DFT results

| formula | symmetry | case | theory | remark | result | expt. |
|---|---|---|---|---|---|---|
| Zr₃B₄ | #71 | - | DFT (r2SCAN) | the magnetic order is undecided | largest atomic moment 0.04 μB; magnetisation 0.03 T; size of the spin polarisation at Fermi level 29 %; lead of parallel spins over the best other order 0.0 meV per magnetic atom | - |
| Sr₃CaO₄ | #221 | - | PBE0 | - | volume 16.4 Å³ per atom | - |
| Rh₆ZnIn₅ | #65 | - | DFT (r2SCAN) | - | shear modulus 74 GPa; Young's modulus 194 GPa | - |
| AgGe₁₂Si₁₆As₃ | #1 | - | DFT (r2SCAN) | - | bulk modulus 81 GPa | - |
| La3GaO6 | Cmc21 | neutral Ga vacancy, Ga-rich | DFT (r2SCAN) | - | defect formation energy 7.96 eV | - |
| Sm₂ErGa₂ | #127 | - | DFT (r2SCAN) | - | energy of the cheapest swap of two unlike atoms 0.22 eV | - |
| Sr₂CuTeO₆ | #87 | - | r²SCAN+U | - | density 6.11 g/cm³; energy above competing phases -12 meV/atom | - |
| Ga₂Se₃ | #166 | - | r²SCAN+rVV10 | - | density 5.75 g/cm³; energy above competing phases 162 meV/atom; cohesive energy 3.37 eV/atom | Ga2Se3 (phase not stated): cohesive energy 3.37 eV per atom (heats of formation) |
| Cu₂Ta₄O₁₁ | #15 | (101̄) facet | DFT (r2SCAN) | - | ionization potential 5.11 eV | - |
| Th₂Cu | #140 | - | DFT (r2SCAN) | - | net moment 0.00 μB per atom | - |
| Mn₂P₅O₁₆ | #13 | - | DFT (r2SCAN) | - | shear modulus 40 GPa; Young's modulus 94 GPa | - |
| Nb2S3 | P21/m | - | r²SCAN+rVV10 | - | shear modulus 51 GPa; Young's modulus 130 GPa | - |
| BaSrNi | #11 | - | r²SCAN+rVV10 | - | density 3.88 g/cm³; energy above competing phases 62 meV/atom; cohesive energy 2.99 eV/atom; states at Fermi level 0.54 per eV per atom | - |
| TlAlTe2 | I4/mcm | temperature: 300, doping: 20 | r²SCAN's bands with HSE06's correction to the gap (with spin-orbit coupling) | - | computed band gap with spin-orbit coupling, negative for an overlap 0.90 eV | - |
| Th₂Cu₇Ga₃ | #10 | - | DFT (r2SCAN) | - | energy of formation -0.34 eV per atom | - |
| BaLaAuS₃ | #63 | - | hybrid DFT (HSE06) | - | computed band gap 2.55 eV | - |